Simulation summary

compound  case  theory  remark  ¹⁷O C_Q [MHz]  EFG asymmetry parameter η
amorphous InGaZnO4 (cooled at 3 K/ps)  O atom (bonded to 1 In, 2 Ga and 1 Zn; 3.95 Å from the defect) at an O vacancy (charge 0; the missing O was bonded to 2 Ga and 2 Zn; nearest metals Ga at 1.5 Å, Zn at 1.8 Å, Zn at 1.9 Å, Ga at 2.4 Å and Zn at 3.5 Å)  r²SCAN  such values missed their lab check; a learned potential made the glass  -3.30  0.43